{"compound": "ordered MgNi2As0.5P1.5", "space_group": "Amm2, No. 38", "method": "DFT-r2SCAN", "longest As–neighbour distance in the first coordination sphere [Å]": 2.357}
{"compound": "monoclinic silicon arsenide", "space_group": "C2/m, No. 12", "system": "under 6 GPa", "method": "r2SCAN+D3(BJ)", "longest As–neighbour distance in the first coordination sphere [Å]": 2.369, "volume change [%]": -13.00}
{"compound": "ordered Rb0.5K1.5ZnAsH", "space_group": "Pm, No. 6", "system": "uniaxially strained by -2.4% along [001]", "method": "DFT-r2SCAN", "longest As–neighbour distance in the first coordination sphere [Å]": 2.415, "average transverse strain [%]": 0.503}
{"compound": "InAl3PAs3", "space_group": "Pmm2", "system": "-1% uniaxial strain along [010]", "method": "DFT-r2SCAN", "longest As–neighbour distance in the first coordination sphere [Å]": 2.603, "average transverse strain [%]": 0.254}
{"compound": "ordered Al0.25In0.75P0.5As0.25Sb0.25", "space_group": "P1, No. 1", "system": "uniaxially strained by -1% along [010]", "method": "DFT-HSE06", "longest As–neighbour distance in the first coordination sphere [Å]": 2.668, "average transverse strain [%]": 0.344}
{"compound": "ordered GaP0.25As0.25Sb0.5", "space_group": "Pmm2, No. 25", "method": "DFT-HSE06", "longest As–neighbour distance in the first coordination sphere [Å]": 2.517}
{"compound": "ordered Ga0.4Al0.6P0.8As0.2", "space_group": "Imm2, No. 44", "system": "biaxially strained by +1.2% in the (010) plane", "method": "DFT-r2SCAN", "longest As–neighbour distance in the first coordination sphere [Å]": 2.451, "strain component in the direction normal to (010) [%]": -0.633}
{"compound": "AsSBr", "space_group": "P-1, No. 2", "system": "under 2 GPa", "method": "rVV10", "longest As–neighbour distance in the first coordination sphere [Å]": 3.001, "volume change [%]": -6.250}
{"compound": "ordered Ga0.6Al0.4As0.2Sb0.8", "space_group": "Imm2, No. 44", "system": "uniaxially strained by +0.75% along [010]", "method": "DFT-HSE06", "longest As–neighbour distance in the first coordination sphere [Å]": 2.547, "average transverse strain [%]": -0.174}
{"compound": "Sn3As2SeS5", "space_group": "P1, No. 1", "system": "biaxially strained by +0.5% in the (010) plane", "method": "DFT-PBEsol", "longest As–neighbour distance in the first coordination sphere [Å]": 2.457, "strain component in the direction normal to (010) [%]": -0.688}
{"compound": "ordered AlP0.5As0.25Sb0.25", "space_group": "Pmm2, No. 25", "method": "DFT-r2SCAN", "longest As–neighbour distance in the first coordination sphere [Å]": 2.462}
{"compound": "ordered Al0.5In0.5P0.25As0.75", "space_group": "C2/m, No. 12", "system": "biaxially strained by +2.4% in the (001) plane", "method": "DFT-PBEsol", "longest As–neighbour distance in the first coordination sphere [Å]": 2.916, "strain component in the direction normal to (001) [%]": -1.753}
{"compound": "ordered Ga0.75Al0.25P0.25As0.75", "space_group": "Pmm2, No. 25", "system": "uniaxially strained by +0.75% along [010]", "method": "DFT-r2SCAN", "longest As–neighbour distance in the first coordination sphere [Å]": 2.452, "average transverse strain [%]": -0.169}
{"compound": "BAlAs2", "space_group": "Pmm2, No. 25", "system": "biaxially strained by +1.5% in the (001) plane", "method": "DFT-HSE06", "longest As–neighbour distance in the first coordination sphere [Å]": 2.440, "strain component in the direction normal to (001) [%]": -1.144}
{"compound": "ordered Ga0.25Al0.75Sb0.75As0.25", "space_group": "Pmm2, No. 25", "method": "DFT-HSE06", "longest As–neighbour distance in the first coordination sphere [Å]": 2.539}
{"compound": "ordered In0.8Ga0.2As", "space_group": "Imm2, No. 44", "system": "uniaxially strained by -1% along [100]", "method": "DFT-r2SCAN", "longest As–neighbour distance in the first coordination sphere [Å]": 2.649, "average transverse strain [%]": 0.260}
{"compound": "Be2Sn2P3As", "space_group": "C2", "system": "-2.4% biaxial strain in the (001) plane", "method": "DFT-r2SCAN", "longest As–neighbour distance in the first coordination sphere [Å]": 2.262, "strain component in the direction normal to (001) [%]": 1.567}
{"compound": "CdSb-type zinc monoarsenide", "system": "uniaxially strained by -0.8% along [010]", "method": "DFT-r2SCAN", "longest As–neighbour distance in the first coordination sphere [Å]": 2.661, "average transverse strain [%]": 0.198}
{"compound": "Ga2TaAsO8", "space_group": "Cmmm, No. 65", "system": "biaxially strained by -1.2% in the (010) plane", "method": "DFT-r2SCAN", "longest As–neighbour distance in the first coordination sphere [Å]": 1.852, "strain component in the direction normal to (010) [%]": 0.812}
{"compound": "ordered In0.25Al0.5Ga0.25As0.5Sb0.5", "space_group": "Pm, No. 6", "system": "biaxially strained by -1.5% in the (010) plane", "method": "DFT-r2SCAN", "longest As–neighbour distance in the first coordination sphere [Å]": 2.615, "strain component in the direction normal to (010) [%]": 1.046}
{"compound": "Al3AsSb2", "space_group": "Imm2", "system": "at 6 GPa", "method": "DFT-r2SCAN", "longest As–neighbour distance in the first coordination sphere [Å]": 2.440, "volume change [%]": -7.862}
{"compound": "Mg2AsP7", "space_group": "P1", "system": "-2% biaxial strain in the (001) plane", "method": "DFT-HSE06", "longest As–neighbour distance in the first coordination sphere [Å]": 2.287, "strain component in the direction normal to (001) [%]": 1.172}
{"compound": "molybdenum diarsenide (MoAs2)", "space_group": "C2/m, No. 12", "system": "biaxially strained by +1.6% in the (001) plane", "method": "DFT-r2SCAN", "longest As–neighbour distance in the first coordination sphere [Å]": 2.987, "strain component in the direction normal to (001) [%]": -0.974}
{"compound": "Ag2AsS3", "space_group": "Imm2, No. 44", "system": "biaxially strained by -1.5% in the (100) plane", "method": "DFT-PBEsol", "longest As–neighbour distance in the first coordination sphere [Å]": 2.380, "strain component in the direction normal to (100) [%]": 0.912}
{"compound": "Mg2Sn2P3As", "space_group": "C2", "system": "+1.5% biaxial strain in the (001) plane", "method": "DFT-HSE06", "longest As–neighbour distance in the first coordination sphere [Å]": 2.639, "strain component in the direction normal to (001) [%]": -1.313}
{"compound": "Na2AsPS4", "space_group": "P1, No. 1", "system": "uniaxially strained by -1% along [001]", "method": "DFT-r2SCAN", "longest As–neighbour distance in the first coordination sphere [Å]": 2.357}
{"compound": "AlBAsSb", "space_group": "Pmm2", "system": "+0.5% biaxial strain in the (001) plane", "method": "DFT-r2SCAN", "longest As–neighbour distance in the first coordination sphere [Å]": 2.434, "strain component in the direction normal to (001) [%]": -0.333}
{"compound": "InGa3N3As", "space_group": "Cm", "system": "+3% biaxial strain in the (010) plane", "method": "DFT-r2SCAN", "longest As–neighbour distance in the first coordination sphere [Å]": 2.585, "strain component in the direction normal to (010) [%]": -1.845}
{"compound": "ordered In0.5Al0.5P0.5As0.5", "space_group": "Pmm2, No. 25", "system": "uniaxially strained by -1.5% along [001]", "method": "DFT-HSE06", "longest As–neighbour distance in the first coordination sphere [Å]": 2.603, "average transverse strain [%]": 0.512}
{"compound": "InAlAsSb", "space_group": "Pmm2", "system": "-1.2% biaxial strain in the (100) plane", "method": "DFT-r2SCAN", "longest As–neighbour distance in the first coordination sphere [Å]": 2.644, "strain component in the direction normal to (100) [%]": 0.794}
{"compound": "In2Ga4NP4As", "space_group": "P1, No. 1", "system": "biaxially strained by +0.5% in the (100) plane", "method": "DFT-HSE06", "longest As–neighbour distance in the first coordination sphere [Å]": 2.642, "strain component in the direction normal to (100) [%]": -0.379}
{"compound": "SrCaZnAs2", "space_group": "Cmc21", "method": "DFT-HSE06", "longest As–neighbour distance in the first coordination sphere [Å]": 3.202}